HSE06 on r2SCAN geometries gives an In atom (bonded to 6 O; 3.98 Å from the defect) at an O vacancy holding two H (charge +2; as one H on metal and a hydroxyl; the missing O was bonded to 2 In and 2 Zn; nearest metals Zn at 1.7 Å, Zn at 1.9 Å, In at 2.9 Å, In at 3.4 Å and Ga at 3.5 Å) in amorphous InGaZnO4 generated with a cooling rate of 270 K/ps (remark: such values missed their lab check, which had only other elements; a learned potential made the glass; includes a lasting rearrangement of the glass) a ¹¹⁵In nuclear quadrupole coupling constant (C_Q) of 281 MHz.